DFT (PBEsol) run on intermetallic TbMn4Au (No. 216) (remark: not the ground state) finished: mass density = 11.32 g/cm3, nearest-neighbor distance averaged over all atoms = 2.598 angstrom, lattice parameter a = 6.965 angstrom, mean distance d_avg of the 6 nearest atoms from the Mn site = 2.462 angstrom
BEEF-vdW run on Ba2AgIn4Al3 (P-4m2) finished: cell volume per atom = 28 Å³ per atom
HISS run on Nb3VS10 (niobium vanadium sulfide) (No. 6) finished: computed lowest direct bandgap = 1.975 eV, direction-averaged hole mass mh (harmonic mean) = 1.342 m_0
r2SCAN meta-GGA run on ordered Sr0.5Ca0.5Mg2Al2N4 (No. 1), +2.25% biaxial strain in the (001) plane finished: cell volume per atom = 13 Å³ per atom
SevenNet-0+D3(BJ) (machine-learned potential) run on C5H8N4O4 (Cc), at 2 GPa (remark: without LO-TO splitting) finished: top zone-centre optical mode = 3400 cm⁻¹
DFT (PBEsol) run on YAlN2 (yttrium aluminum nitride) (No. 12) finished: direction-averaged hole mass mh (harmonic mean) = 0.452 m_0
HSE06 hybrid DFT run on YBiO2Se (Cmcm) finished: me* = 0.56 m_0
DFT (PBEsol) run on LiNbCl6 (R-3) finished: ΔEf = -1.4 eV per atom
BEEF-vdW run on CsMnOSe (P4/nmm) (remark: not the ground state) finished: D(E) averaged from about 0.2 eV below to about 0.2 eV above EF = 0.903 states/eV per atom, degree of spin polarisation around EF = 99.47 %, largest single-site spin moment (m_max) = 4.054 Bohr magnetons
r2SCAN meta-GGA run on Mg3Pt2Cd2 (R-3m) finished: D(E) averaged from about 0.2 eV below to about 0.2 eV above EF = 0.339 states/eV per atom, modulus of rigidity (Hill average) = 20.27 GPa, E_Hill = 56.54 GPa, single-crystal elastic constant C11 = 141.3 GPa, single-crystal elastic constant C12 = 109.7 GPa, single-crystal elastic constant C13 = 52.63 GPa
EAM (force field) run on intermetallic TiPdAu6 (No. 12) finished: modulus of rigidity (Hill average) = 28.71 GPa, E_Hill = 81.18 GPa, Poisson's ratio (Hill) = 0.414, polycrystalline longitudinal sound velocity = 3.458 km/s, shear sound speed (polycrystalline) = 1.325 km/s, ΘD (elastic) = 174.1 K
AM05 run on La4SnSe3 (lanthanum tin selenide) (No. 139), -0.75% uniaxial strain along [110] finished: D(E) averaged from about 0.2 eV below to about 0.2 eV above EF = 0.449 states/eV per atom
optPBE-vdW run on LaRuSbO6 (No. 149) finished: net magnetic moment μ = 0.2 μ_B/atom
HSE06+D3 run on C6H10Cl4N4Ni (No. 2) finished: b = 7.109 angstrom, lattice constant c = 7.105 angstrom, mass density = 1.816 g/cm3, nearest-neighbor distance averaged over all atoms = 1.269 angstrom
r2SCAN meta-GGA run on ZrGe (P63/mmc), started as wurtzite finished: computed energy band gap = 0.0 eV; vs lab value: ZrGe (Pnma): band gap 0 eV (metallic, no gap)
r2SCAN meta-GGA run on Mo (No. 229), -0.75% biaxial strain in the (111) plane finished: D(E) averaged from about 0.2 eV below to about 0.2 eV above EF = 0.567 states/eV per atom, ⟨vF⟩ = 8.431 10⁵ m/s, E(ε) − E(0) = 2.635 meV atom⁻¹, mean biaxial stress (tension positive) = -3.357 GPa